{"compound": "NdB6", "space_group": "Pm-3m", "method": "HSEsol", "remark": "4f levels left out", "computed band gap [eV]": 0.00}
{"compound": "diaspore (AlO(OH))", "space_group": "Pnma, orthorhombic", "method": "HSE06", "computed band gap [eV]": 7.67}